1. ZrVSiGe in Pmm2, at 10 GPa: PW91 density of states within about 0.2 eV of the Fermi energy 0.519 states/eV per atom
2. Cu2BC2 in I4/mmm: GGA-PBE density of states within about 0.2 eV of the Fermi energy 0.321 states/eV per atom
3. Nb2Ru4CuAl3 in Amm2, +1.6% biaxial strain in the (010) plane, other dimensions held: DFT-LDA density of states within about 0.2 eV of the Fermi energy 0.528 states/eV per atom, strain energy per atom 10.70 meV/atom, mean in-plane stress (negative in compression) 7.268 GPa
4. TiSeTe in P-6m2: GGA-PBE density of states within about 0.2 eV of the Fermi energy 0.612 states/eV per atom
5. Ti2SSe3 in P3m1: r²SCAN density of states within about 0.2 eV of the Fermi energy 0.217 states/eV per atom
6. ordered LiNb0.5Ta0.5Se3 in R-3: r²SCAN density of states within about 0.2 eV of the Fermi energy 0.079 states/eV per atom
7. Ti4CN3 in Cmmm, +0.5% biaxial strain in the (100) plane: TPSS density of states within about 0.2 eV of the Fermi energy 0.372 states/eV per atom
8. TiTaN2 in P-6m2: SCAN density of states within about 0.2 eV of the Fermi energy 0.422 states/eV per atom, average Fermi velocity 3.956 10⁵ m/s
9. CoNiGeSi in Pmmm: DFT-LDA density of states within about 0.2 eV of the Fermi energy 0.581 states/eV per atom, average Fermi velocity 4.641 10⁵ m/s
10. MnFeNi in P3m1: DFT-LDA density of states within about 0.2 eV of the Fermi energy 1.246 states/eV per atom, average Fermi velocity 2.874 10⁵ m/s
11. Be2Si in Fm-3m, -0.5% biaxial strain in the (001) plane: DFT-LDA density of states within about 0.2 eV of the Fermi energy 0.133 states/eV per atom, strain energy per atom 0.249 meV/atom, mean in-plane stress (negative in compression) -0.618 GPa
12. hcp technetium, at 20 GPa: GGA-PBE density of states within about 0.2 eV of the Fermi energy 0.969 states/eV per atom, average Fermi velocity 5.589 10⁵ m/s
13. Na2TaBiO6 in P4/mmm, -2% uniaxial strain along [100]: GGA-PBE (remark: doubtful) density of states within about 0.2 eV of the Fermi energy 0.123 states/eV per atom
14. HfNb4C5 in R-3m, +1.2% biaxial strain in the (0001) plane: vdW-DF-C09 (remark: doubtful) density of states within about 0.2 eV of the Fermi energy 0.244 states/eV per atom
15. Pd3Mg3Al2 in Pmm2: r²SCAN density of states within about 0.2 eV of the Fermi energy 0.321 states/eV per atom
16. In2PBi in R3m: vdW-DF density of states within about 0.2 eV of the Fermi energy 0.201 states/eV per atom, average Fermi velocity 3.406 10⁵ m/s